Crystal & Symmetry & Theory & Electronic density of states near the Fermi level (within about 0.2 eV) [states/eV per atom] & Isotropic shear modulus μ (Hill approximation) [GPa] & Polycrystalline Young's modulus (Hill) [GPa] & Poisson's ratio (Voigt–Reuss–Hill average) & Longitudinal sound speed in the polycrystalline material [km/s] & Polycrystalline shear wave velocity [km/s] \\
\hline
Cs2TaF2Br4 & C2/m & GGA-PBEsol & 0.486 & 5.08 & 12.86 & 0.266 & 1.855 & 1.048 \\